DFT results

We ran r²SCAN+rVV10 on LaYSe3 (Pnma) and found that its vibrational free energy F_vib at T = 50 K is 24 meV per atom, its vibrational free energy F_vib at T = 100 K is 19 meV per atom, its vibrational free energy F_vib at T = 200 K is -4 meV per atom, its vibrational free energy F_vib at T = 298 K is -39 meV per atom, its vibrational free energy F_vib at T = 600 K is -189 meV per atom and its vibrational free energy F_vib at T = 1000 K is -447 meV per atom. When Ba2CaAl2P4 (C2/m, no. 12) is calculated with r²SCAN+rVV10, the vibrational free energy F_vib at T = 50 K is 39 meV per atom, the vibrational free energy F_vib at T = 100 K is 35 meV per atom, the vibrational free energy F_vib at T = 200 K is 19 meV per atom, the vibrational free energy F_vib at T = 298 K is -7 meV per atom, the vibrational free energy F_vib at T = 600 K is -128 meV per atom and the vibrational free energy F_vib at T = 1000 K is -348 meV per atom.